First-principles data

Crystal, Symmetry, Method, Result
Al₂Ga₂O₅, "C2/c, no. 15", HSE06, average volume per atom 13.7 A^3/atom
AlGaSb₂, "I4̄2d, no. 122", HSE06, heat of formation -0.27 eV per atom